Computed values

Within DD-RSH-CAM, Re on Si's site in ZrSiO4 (I41/amd) is found to have a minimum Re–O interatomic distance in charge state 0 of 1.86 Å, a displacement of Re from the lattice site in charge state 0 of 0.00 Å, a minimum Re–O interatomic distance in charge state -1 of 1.90 Å, a displacement of Re from the lattice site in charge state -1 of 0.00 Å, a minimum Re–O interatomic distance in charge state -3 of 1.83 Å and a displacement of Re from the lattice site in charge state -3 of 0.63 Å.